Calculated properties

According to HSE06 on r2SCAN geometries, an interstitial Mo atom in organosilicate glass (SiCOH) with 25% CH2 bridges (charge +1, mean over cells) (remark: not checked against measurements; the glass is a bond-switching model; an electronic state is unsure) has a migration barrier over 10 Å from the lowest-energy site of 0.99 eV.
At the PBEsol on r2SCAN geometries level, an extra Na atom in amorphous Al2O3 (charge +1, mean over cells) (remark: not checked against measurements; a learned potential made the glass; a lower path may be missing) shows a migration barrier over 10 Å from the lowest-energy site of 2.64 eV.
According to r2SCAN meta-GGA, an Co atom inserted into amorphous TiO2 (charge +2, mean over cells) (remark: not checked against measurements; a learned potential made the glass; a saddle is unconfirmed) has a migration barrier over 10 Å from the lowest-energy site of 2.06 eV.
According to r2SCAN meta-GGA, an added V atom in a-SiO2 (charge +1, mean over cells) (remark: this method missed its lab check; a learned potential made the glass) has a migration barrier over 10 Å from the lowest-energy site of 0.80 eV.
At the DD-PBE0 on r2SCAN geometries level, a-C:H (36% H) containing one added Ru atom (charge 0, mean over cells) (remark: not checked against measurements; the glass is a bond-switching model; a saddle is unconfirmed) shows a migration barrier over 10 Å from the lowest-energy site of 3.73 eV.
At the r2SCAN+rVV10 on r2SCAN geometries level, an interstitial Rb solute atom in organically modified silicate glass (SiCOH) with two methyl groups to every three Si (charge +1, mean over cells) (remark: not checked against measurements; the glass is a bond-switching model) shows a migration barrier over 10 Å from the lowest-energy site of 0.87 eV.
According to r2SCAN meta-GGA, an Rh atom inserted into amorphous SiO2 (charge 0, mean over cells) (remark: not checked against measurements; a learned potential made the glass) has a migration barrier over 10 Å from the lowest-energy site of 1.16 eV.
At the DD-PBE0 on r2SCAN geometries level, an extra Cu atom in amorphous ZnSnO3 (charge +2, mean over cells) (remark: not checked against measurements; a learned potential made the glass) shows a migration barrier over 10 Å from the lowest-energy site of 1.89 eV.